First-principles data

Cd<sub>5</sub>(BO<sub>3</sub>)<sub>3</sub>Br [Cm] / DFT (r2SCAN) / density 5.87 g/cm³ / energy above competing phases 26 meV/atom / cohesive energy 4.65 eV/atom
TaNS [Pmmn] / r²SCAN+D4 / mean electron effective mass 0.54 m_e
PdCuAl2 [Fm-3m] / r²SCANh / formation energy -0.62 eV/atom
Pt4Se2SCl2 [I-4m2] / hybrid DFT (HSE06) / calculated band gap 1.70 eV